Simulation summary

Q: What does r2SCAN give for an orthorhombic B3 Hf1 W2(130) slab (Cmcm, orthorhombic)?
A: The γ$_{surf}$ is 2.91 J/m2.

Task: estimate the r2SCAN+rVV10 result for InGa3As3P (Pmn21).
Answer: volume per atom 23.1 Å3/atom

Task: estimate the r2SCAN+rVV10 result for monoclinic NH$_4$Mo$_6$S$_{12}$·3NH$_3$ (Pc, monoclinic).
Answer: volume per atom 14.3 Å3/atom

Q: What does r2SCAN+U+rVV10 give for rhombohedral K1 Ni1 O9 P3 (R3, rhombohedral) (remark: the magnetic order is undecided)?
A: The magnetic moment is 0.14 Bohr magnetons per atom.

Task: estimate the a learned potential, on a structure that the potential relaxed and DFT didn't result for trigonal Ag3 F2 Pd1 (P$\bar{3}$m1, trigonal).
Answer: mean atomic volume of the structure optimised with a machine-learned potential and not with DFT 13.97 Å3/atom, MLIP formation energy (MLIP-relaxed structure, no DFT relaxation) -0.616 eV per atom and ML-potential decomposition energy (negative if stable, structure relaxed by the potential and not by DFT) 103 meV atom⁻¹

Q: What does HSEsol give for tetragonal Be7 Cu16 Ge8 Sr1 Te32 (P$\bar{4}$, tetragonal)?
A: The formation energy from the elements is -0.28 eV per atom.

Task: estimate the r2SCAN result for the (010) surface of La3BN (Pnma).
Answer: work function φ 2.44 eV

Q: What does r2SCAN give for Be2GaGeSiN5 (C222)?
A: The volume per atom is 9.3 Å3/atom.

Q: What does an optimally tuned hybrid (PBE-based, with a spin-orbit correction) give for orthorhombic H2 O2 Zn2 (Cmc2$_1$, orthorhombic)?
A: The calculated direct–fundamental bandgap difference (optimally tuned hybrid functional) is 0.02 eV.

Q: What does r2SCAN give for Sr5Ir16O32 (Cm)?
A: The modulus of rigidity (G) is 39 GPa and the elastic modulus is 100 GPa.

Task: estimate the HSE06 result for Cd4(OH)S3Cl (P21/m).
Answer: calculated VBM–CBM gap 2.42 eV

Task: estimate the r2SCAN result for hexagonal Au1 C18 Si17 Ta36 (P$\bar{6}$m2, hexagonal).
Answer: compression modulus 236 GPa